- gas-phase dissociative ionization e⁻ + ZrCl3(hmds) → ZrCl2(hmds) + Cl⁺ + 2 e⁻, hmds: bis(trimethylsilyl)amido: B2GP-PLYP-D3(BJ)//ωB97X-D3(BJ) (remark: not checked against measurements) minimum energy thermochemically required for the reaction at 0 K 17.95 eV
- the second intermediate in the aqueous cleavage of the Si-O bond of Si(OSiH3)F2-OSiH3 (a cluster model of SiO2) by acid hydrolysis with H3O⁺, 1 further explicit water, etchant at 1 mol/L, associative path; at this point: adduct: B3LYP-D4/C-PCM Si–O distance to the leaving group 1.881 angstrom
- gas-phase reaction La(Me-amd)3 + H2O → La(OH)(Me-amd)2 + HMe-amd, Me-amd: N,N'-dimethylacetamidinato: ωB97M-V//PBE0-D3(BJ) (remark: not checked against measurements) reaction free energy at 298 K and 1 bar -6 kJ mol⁻¹, reaction free energy at 500 K and 1 bar -15 kJ mol⁻¹, reaction free energy at 700 K and 1 bar -25 kJ mol⁻¹
- [Mn(C4H5O6)(H2O)4]+ in water, octahedral, sextet, ligand bound by 1 alcohol OH and 1 carboxyl O, protonated at alcohol O, carboxyl O and coordinated alcohol O; ligand, in any protonation state: L-tartrate: B3LYP-D4/C-PCM with 12 explicit outer waters mean length of the Mn–O bonds to the ligand's carboxyl donors 2.186 angstrom, mean Mn–OH bond length (ligand alcohol OH) 2.205 angstrom, mean Mn–O(H2O) bond length 2.226 angstrom, n_HB donated to outer-shell waters 10, number of hydrogen bonds accepted from outer-sphere water molecules 4
- a-GaZnO (Ga:Zn = 1:5), O atom (bonded to 1 Ga and 2 Zn; 2.87 Å from the defect) at an O vacancy (charge +2; the missing O was bonded to 4 Zn; nearest metals Zn at 2.1 Å, Zn at 2.4 Å, Zn at 2.6 Å, Zn at 3.0 Å and Ga at 3.2 Å): LAK on r2SCAN geometries (remark: such values missed their lab check; a learned potential made the glass; includes a lasting rearrangement of the glass) nuclear quadrupole coupling constant C_Q of ¹⁷O 3.92 MHz
- zinc-blende ZnS(110), with one H2S for each top Zn, a third of them split into SH and H, O atom (in HO2; bonded to H and O; donating an H bond to S) of reacted O3 (split into HO2 (with H from the slab, on S) and HOS (with SH from the slab, on Zn)), coverage 0.82 per nm²: HSE06 ΔSCF on r2SCAN+rVV10 geometries (remark: its lab check passed, but had no case like this; the surface is metastable, as it has a lower form; other products may be lower; less sure, as electrons probably drifted into a level that the hole pulls down) E_B(O 1s) (adsorbate-free surface E_vac = 0, calibrated to one experimental line) 538.13 eV
- dissociation SiHCl3* → SiHCl2* + Cl* on the Ni-terminated δ-Ni2Si(100) surface (axis setting b < a < c) precovered with 22.9 Ni atoms per nm², surface cell area 1.05 nm²: RPBE//rev-vdW-DF2 (remark: not checked against measurements; an adsorbed state may be short-lived; it may split as it lands) reaction energy relative to isolated adsorbed species, without coadsorbate interactions -1.92 eV
- InGaZnO4 (space group R3m) doped with 1.4×10²¹ cm⁻³ Se on 11.1% of the Ga sites, crystal with separate Ga and Zn layers, neutral dopants in a periodic supercell, undoped r2SCAN lattice parameters, C_s site symmetry, without SOC: r²SCAN (remark: not checked against measurements; another form is close in energy, and other methods may prefer it) Se contribution to the conduction band minimum 3.2 %, conduction band edge spin splitting (minority minus majority) 0.026 eV
- borosilicate glass with a 4:15 molar ratio of boron to silicon (model composition Si30B8O72), reaction Si-O + H2 → Si-H + H-O of one molecule with one Si-O bond, at one 1.63 Å bond picked for a low transition state and for a low product, with the attacked Si bonded to 4 O, and the leaving O to 1 B and 1 Si at an angle of 137° to the bond: PBE0-D3(BJ) on r2SCAN+rVV10 geometries (remark: not checked against measurements; the glass is a bond-switching model) ΔE(free molecule + empty glass → pre-reaction complex) 0.06 eV
- bond cleavage in CH3CH2OH* to yield CH3CHOH* and H* on Mo(110) with an acetylacetonate adlayer of 2.3 ligands nm⁻², 1.75 nm² cell, acac: acetylacetonate: RPBE//rev-vdW-DF2 (remark: the layer has a lower arrangement that the search missed; any barrier to entering the layer is left out) saddle-point energy with respect to the gaseous reactant 1.48 eV
- bixbyite yttria, Ni incorporated on the Y sublattice (Ni_Y), 6-coordinate Y site, mean Y–O bond length 2.28 Å, spin-only moments 2 μB (charge -1) and 1 μB (charge -2), charge -2 in a higher-lying local minimum: HISS (remark: this method missed its lab check) double acceptor level (-/2-) above E_v 5.43 eV, double acceptor level (-/2-) below E_c 0.99 eV
- clean C54-TiSi2(001), C atom (in C3H9Si; bonded to 3 H and Si, and to Ti of the surface) of reacted SiMe3(OMe) (split into C3H9Si (on Si and Ti) and CH3O (on Ti)), 0.64 nm⁻² coverage: r2SCAN+rVV10 (remark: the thin slab distorts; the surface is metastable, as it has a lower form; other products may be lower) smallest bonded C–H distance 1.09 angstrom, longest C–H bond length 1.11 angstrom, C–Si bond length 1.93 angstrom, length of the C-Ti bond to the substrate 2.59 angstrom, z − z(top heavy atom of the adsorbate-free surface) 2.6 angstrom